NaInSe$_{2}$ (R$\bar{3}$m) by G₀W₀@r²SCAN -> minimum direct G0W0 band gap (r2SCAN starting point) 2.54 eV, r2SCAN-based G0W0 direct–fundamental gap difference 0.27 eV